Calculated properties

LiTaO<sub>2</sub> (P6<sub>3</sub>/mmc) was studied in GLLB-SC, where its calculated GLLB-SC band gap equals 2.71 eV.

Within GLLB-SC, SrSeO<sub>4</sub> (P2<sub>1</sub>/c) is found to have a calculated GLLB-SC band gap of 7.06 eV.